DFT results

| crystal | case | functional | bonded Ru–H distance [Å] | lower end of the Ru–Ru bond-length range [Å] | largest bond length d(Ru–Ru) [Å] | ruthenium–carbon bond distance to the adsorbate [Å] | ruthenium–boron bond distance to the adsorbate [Å] |
|---|---|---|---|---|---|---|---|
| bare Ru(0001) | surface Ru atom (bonded to H and 9 Ru, and to C and B of the adsorbate; 0.1 Å above the adsorbate-free surface's top heavy atom; one of 3 alike) beside intact adsorbed BMe3, coverage 0.99 per nm² | r2SCAN+rVV10 | 1.88 | 2.61 | 2.75 | 2.38 | 2.53 |